Computed values

r2SCAN+rVV10 gives a surface O atom (bonded to Si, and to Ga of the adsorbate; 1.2 Å below the adsorbate-free surface's top heavy atom; one of 2 alike) beside the adsorbed product of the step O-H* + O-GaMe2* → (O)2GaMe* + CH4 (earlier: GaMe3 binds at O-H and loses Me as CH4) on amorphous SiO2 with 4.1 OH per nm² (coverage 0.69 per nm²) (remark: one small patch, and a learned potential made the glass; the surface is metastable, as it has a lower form; the product may have lower forms) a bond length O-Si of 1.58 Å and a bond length O-Ga (to the adsorbate) of 1.76 Å.
unimolecular rate theory on r2SCAN-D4//PBE0-D3(BJ) predicts that gaseous MoO2Br (partial pressure 10 Pa in 100 Pa of N2) (remark: the same calculation in ωB97M-V missed its lab check on main-group rates) has a log10 of an upper bound on the total one-step unimolecular decomposition rate in s⁻¹ (100 °C) of -40.9, a log10 of an upper bound on the total one-step unimolecular decomposition rate in s⁻¹ (200 °C) of -29.6, a log10 of an upper bound on the total one-step unimolecular decomposition rate in s⁻¹ (300 °C) of -22.4 and a log10 of an upper bound on the total one-step unimolecular decomposition rate in s⁻¹ (400 °C) of -17.3.
r²SCAN gives interstitial-type H defect near the boundary of non-crystalline Al2O3 on non-crystalline InGa3Zn2O8 (5.5 Å deep in the amorphous InGa3Zn2O8 measured from interface #2, number of bonds: 1 to O for charge +1 e, 2 to Ga for charge -1 e) (remark: one site in one model; one charge is only metastable; the glass itself may hold the carrier; the same calculation in HSE06 missed its lab check) a transition level above valence band of amorphous InGa3Zn2O8 (+1/-1) of 2.67 eV.
r2SCAN-D4//ωB97X-D3(BJ) predicts that the gas-phase dissociative ionization e⁻ + MoCl(OMe) → Mo(OMe) + Cl⁺ + 2 e⁻ (remark: not checked against measurements) has a thermochemical threshold energy at 0 K of 17.34 eV.
r2SCAN-D4//ωB97X-D3(BJ) gives the gas-phase dissociative electron attachment e⁻ + SnMe2(OH)2 → SnMe2(OH)⁻ + OH (remark: not checked against measurements) a thermochemical threshold energy at 0 K of 2.11 eV.
r2SCAN+rVV10 gives one Kr atom on free-standing pristine hexagonal bilayer SiO2 (remark: r2SCAN+rVV10 missed its lab check on the few such cases measured) an energy relative to the free gas (at the transition state for passing through) of 1.79 eV, an adsorption energy (in its physisorption well, negative if bound) of -0.135 eV, an energy relative to the free gas (in its well within the opening) of 0.217 eV, a barrier to pass through the sheet from its physisorption well of 1.93 eV and a barrier from its well within the opening to the highest point of its way through of 1.57 eV.
r2SCAN ΔSCF on r2SCAN+rVV10 geometries predicts that a surface Si atom (bonded to 4 Ni and Si, and to F of the adsorbate; 0.2 Å above the adsorbate-free surface's top heavy atom) beside reacted SiF2 (split into FSi (on Ni and Si) and F (on Si)) on pristine (010) facet of Pnma NiSi (smallest lattice constant b) (surface concentration Γ = 0.89 nm⁻²) (remark: its lab check passed, but had no case like this; the thin slab distorts; the surface is metastable, as it has a lower form; other products may be lower) has a core-level Si 2p3/2 binding energy (from the Fermi level, calibrated to one measured line) of 100.15 eV, a core-level Si 2p3/2 binding-energy shift (relative to the substrate's own line) of 0.59 eV, an initial-state part of the Si 2p3/2 shift (relative to the substrate's own line) of 0.32 eV and a final-state (screening) part of the Si 2p3/2 shift (relative to the substrate's own line) of 0.27 eV.
RPBE//r2SCAN+rVV10 gives the etch step *Zr + *OH + HCl(g) → *Zr-Cl + H2O(g) (HCl turning OH into H2O; once the site has reacted with 1 HCl) on adsorbate-free m-ZrO2(-111) (1.33 nm² slab cell) (remark: not checked against measurements; other bonds change too) an overall barrier (largest rise from any state to a later one, desorption included) of 0.19 eV.
HSE06 predicts that ThCr2Si2-type ScCo2Si2 (after r2SCAN structural relaxation) has a product ρλ of resistivity and mean free path (constant mean free path, along a) of 19.8 ×10⁻¹⁶ Ω m², a product ρλ of resistivity and mean free path (constant mean free path, along c) of 9.94 ×10⁻¹⁶ Ω m² and a product ρλ of resistivity and mean free path (constant mean free path, from the conductivity's mean over directions) of 14.9 ×10⁻¹⁶ Ω m².
LC-ωPBE-D3(BJ)/SMD//B3LYP-D4 with no outer waters gives the aqueous conversion of [HfBr(OH)3(H2O)2] (distorted octahedral, singlet) to [HfBr(OH)3(H2O)3] (pentagonal bipyramidal, singlet) (stoichiometry completed with H₂O(l)) (remark: not checked against measurements) a standard Gibbs energy change at 25 °C of 33.8 kJ/mol.
CCSD(T)//ωB97X-D3(BJ) predicts that the bimolecular gas-phase exchange AlCl3 + AlH3 → AlHCl2 + AlH2Cl (remark: not checked against measurements) has a reaction enthalpy at 298 K of -17.4 kJ/mol.
DD-PBE0 gives N on O's site in amorphous In-Ga-Zn oxide (In:Ga:Zn = 2:2:1) (at an O site originally bonded to Ga at 1.86 Å, In at 2.09 Å, In at 2.23 Å) (remark: a learned potential made the glass; not checked against measurements, and a related check on crystals missed; a single hole may be bound too weakly; one site in one model; includes a lasting rearrangement of the glass) an effective correlation energy U of 0.44 eV.
scalar-relativistic CCSD(T) predicts that an isolated neutral F–Tc atom pair (lowest-lying state found, measured from the free-atom dissociation limit) (remark: not checked against measurements) has an interaction energy (1.3 Å apart) of 7.300 eV, an interaction energy (1.4 Å apart) of 2.539 eV and an interaction energy (1.5 Å apart) of -0.731 eV.
r2SCAN+rVV10 with HSE06 band edges predicts that Cr on In's site in zinc-blende InP (F-43m) (in the growth that favours it most, with chemical potentials relative to the elements of -0.4 eV for Cr and 0 eV for In) (remark: not checked against measurements) has a formation energy with Fermi level at valence band top (charge +1) of 1.13 eV, a formation energy with Fermi level at valence band top (charge 0) of 1.63 eV, a formation energy with Fermi level at valence band top (charge -1) of 2.66 eV, a formation energy with Fermi level at valence band top (charge -2) of 4.50 eV and a formation energy with Fermi level in mid gap of 1.63 eV.
LAK on r2SCAN geometries gives an O atom (bonded to 1 In, 1 Ga and 1 Zn; 3.80 Å from the defect) at interstitial H (charge -1; as a hydroxyl; nearest metals Ga at 2.4 Å, In at 2.5 Å, In at 2.6 Å, In at 2.8 Å and Ga at 3.0 Å) in a-InGaZnO4 at a low density of 4.75 g/cm³ (remark: such values missed their lab check; a learned potential made the glass; it may ionize in a larger cell; metals trap two of the electrons, and in HSE06 such forms are almost never as stable as charge +1) a quadrupole coupling C_Q of ¹⁷O of 4.23 MHz.
optB88-vdW//rev-vdW-DF2 predicts that adsorbed Si2 on Al-terminated θ-CuAl2(001) (remark: the same calculation in rev-vdW-DF2 missed its lab check; some starts fell apart, so it may be short-lived) has a formation energy (against SiH4(g) and H2(g)) of -0.07 eV.